DFT results

Within DFT (r2SCAN), the (01-12) surface of Lu3Mg2CrS8 (R-3m) is found to have a surface energy of 0.65 J/m².
the (100) CaGa5O8 surface (F-43m) was studied in DFT (r2SCAN) (remark: perhaps lowered by a distortion), where its surface energy equals 0.42 J/m².
The (100) surface of antiperovskite Sc3InN (Pm-3m) was studied in DFT (r2SCAN), where its surface energy equals 1.46 J/m².
The (311) surface of Ti2C (Fd-3m) was studied in DFT (r2SCAN), where its surface energy equals 2.63 J/m².
Within DFT (r2SCAN), the (201) PtGeTe surface (P2_13) is found to have a surface energy of 0.96 J/m².
the (20-1) Cu2In2TeS3 surface (C2) was studied in r2SCAN+rVV10, where its surface energy equals 0.59 J/m².
Within r2SCAN+rVV10, the (11-20) Mg3In2Se6 surface (R3) is found to have a surface energy of 0.54 J/m².
Within DFT (r2SCAN), the (010) MgHf2N3 surface (Pnma) is found to have a surface energy of 1.53 J/m².
Within DFT (r2SCAN), the (100) Ba3Nb4O12 surface (Im-3m) is found to have a surface energy of 1.05 J/m².
the (100) ScNi4In surface (F-43m) (spin polarisation off) was studied in DFT (r2SCAN), where its surface energy equals 1.89 J/m².
Within r2SCAN+D4, the (10-11) surface of ZnAl (R-3m) is found to have a surface energy of 0.97 J/m².
The (010) surface of M'-YTaO4 (P2/c) was studied in DFT (r2SCAN), where its surface energy equals 0.81 J/m².
Within DFT (r2SCAN), the (10-10) surface of Th5CSb3 (P63/mcm) is found to have a surface energy of 0.97 J/m².
the (121) Ba3GeO surface (Pnma) was studied in DFT (r2SCAN) (remark: perhaps lowered by a distortion), where its surface energy equals 0.48 J/m².
Within r2SCAN+rVV10, the (102) chalcopyrite BeSiAs2 surface is found to have a surface energy of 1.20 J/m².
the (20-21) Sc3GaN2 surface (P6_3/mmc) was studied in DFT (r2SCAN), where its surface energy equals 1.49 J/m².